First-principles data

At the vdW-DF-cx level, a neutral vacancy on the Ir sublattice (V_{Ir}) in tetragonal IrInO4 (space group #109) (relative to the pure elements, supercell of 24 atoms) shows a formation energy of 5.40 eV.
According to DFT-PBEsol, a neutral vacancy on the Cl sublattice (V_{Cl}) in tetragonal BeCu2Cl4 (space group #121) (relative to the pure elements, supercell of 35 atoms) has a formation energy of 3.84 eV.
According to DFT-PBEsol, a neutral vacancy on the Zn sublattice (V_{Zn}) in orthorhombic Ti4ZnN2 (space group #63) (relative to the pure elements, supercell of 42 atoms) has a formation energy of 1.63 eV.
At the PET-MAD-S 1.6 (machine-learned potential) level, a neutral Ga-on-In antisite in InGaAsSb (space group P-4m2) (32-atom cell, from the pure elements) shows a formation energy of -0.04 eV.
At the vdW-DF3-opt2 level, a neutral interstitial H atom (H_{i}) in hexagonal Y4ZnN3 (space group #194) (relative to the pure elements, supercell of 48 atoms) (remark: doubtful: it includes the strain energy of another functional's geometry) shows a formation energy of -0.36 eV.
According to DFT-r2SCAN, a neutral S interstitial (S_{i}) in B3 magnesium sulphide (54-atom host supercell, Mg-rich regime) has a formation energy of 5.00 eV.
According to rVV10, a neutral F vacancy (next to 1 Ge and 1 V) in Ge2VF8 (space group C2/m) (33-atom cell, from the pure elements) has a formation energy of 3.51 eV.
According to DFT-HSE06, a neutral vacancy on the N sublattice (V_{N}) (next to 4 Ti and 2 Zr) in monoclinic HfZr3Ti4N4 (space group #6) (relative to the pure elements, supercell of 24 atoms) (remark: doubtful: it includes the strain energy of another functional's geometry) has a formation energy of 4.29 eV.
According to PBEsol+D3(BJ), a neutral vacancy on the O sublattice (V_{O}) (next to 1 Cd and 3 Mg) in rhombohedral MgCdZn2O4 (space group #160) (relative to the pure elements, supercell of 32 atoms) (remark: doubtful: it includes the strain energy of another functional's geometry) has a formation energy of 5.10 eV.
According to DFT-r2SCAN, a neutral vacancy on the Zn sublattice (V_{Zn}) (site 3 of 3) in monoclinic PdZn3 (space group #12) (32-atom host supercell, Pd-rich regime) (remark: doubtful) has a formation energy of 0.32 eV.
According to DFT-PBEsol, a neutral Mo vacancy (next to 7 Ge and 2 Si) in TaMo3Si2Ge6 (space group Pm) (24-atom cell, from the pure elements) has a formation energy of 2.97 eV.
According to DFT-PBEsol, a neutral vacancy on the N sublattice (V_{N}) (site 6 of 6) in monoclinic GaAl3N3P (space group #8) (relative to the pure elements, supercell of 32 atoms) has a formation energy of 4.59 eV.